Computed values

Within r2SCAN, the (112) symmetric tilt boundary about the [1-10] axis in rutile-phase TiO₂ (remark: may depend on the cell's size) is found to have a minimum O-O distance of 2.29 Å, a min. O–Ti distance, d_min of 1.80 Å and a minimum Ti-Ti distance of 2.81 Å.
Magnéli phase Ti₇O₁₃ was studied in rev-vdW-DF2 (remark: has imaginary modes; open d shells are described poorly without a U), where its minimum O-O distance equals 2.581 Å, its shortest oxygen-titanium distance equals 1.839 Å and its minimum Ti-Ti distance equals 2.824 Å.
Within r2SCAN, the (221)[1-10] symmetric tilt grain boundary in rutile SnO2 is found to have a minimum O-O distance of 2.49 Å, a min. O–Sn distance, d_min of 2.00 Å and a minimum Sn-Sn distance of 3.02 Å.
Within rev-vdW-DF2, Magnéli phase Ti₆O₁₁ (remark: has imaginary modes; open d shells are described poorly without a U) is found to have a minimum O-O distance of 2.583 Å, a shortest oxygen-titanium distance of 1.851 Å and a minimum Ti-Ti distance of 2.816 Å.
the (101) twin grain boundary in monoclinic ZrO₂ was studied in r2SCAN (remark: a lower structure may exist), where its minimum O-O distance equals 2.49 Å, its min. O–Zr distance, d_min equals 2.03 Å and its minimum Zr-Zr distance equals 3.32 Å.